{"compound": "low-density non-crystalline InGaZnO4 (mass density 4.75 g/cm³)", "system": "Ga atom (bonded to 4 O; 2.94 Å from the defect) at interstitial H (charge -1; as a hydroxyl; nearest metals Zn at 2.5 Å, In at 2.8 Å, Ga at 2.9 Å, In at 2.9 Å and Ga at 3.5 Å)", "method": "LAK on r2SCAN geometries", "remark": "such values missed their lab check; a learned potential made the glass; it may ionize in a larger cell; metals trap two of the electrons, and in HSE06 such forms are almost never as stable as charge +1; includes a lasting rearrangement of the glass", "⁷¹Ga NMR quadrupolar coupling parameter C_Q [MHz]": -7.9}